Computed values

InGaZnO4 in the amorphous state, O atom (bonded to 1 In, 1 Ga and 2 Zn; 3.92 Å from the defect) at an O vacancy holding one H (charge +1; as H on metal; the missing O was bonded to 1 In, 2 Ga and 1 Zn; nearest metals Zn at 2.0 Å, Ga at 2.2 Å, In at 2.3 Å, Zn at 3.3 Å and Ga at 3.4 Å) / LAK on r2SCAN geometries (remark: such values missed their lab check; a learned potential made the glass; includes a lasting rearrangement of the glass) / ¹⁷O QCC (C_Q) 1.91 MHz